Simulation summary

## Ag4Al in Immm, at 10 GPa
r2SCAN results
computed bandgap energy: 0.00 eV

## half-Heusler ZrRhBi
r2SCAN results
ΔE_f: -0.84 eV atom⁻¹

## LiLuPtSn in F-43m, #216
HSE06 results
computed E_g^dir: 1.626 eV

## AgAu in P4/nmm, on the lattice of AgIn
HSE06 results
computed bandgap energy: 0.00 eV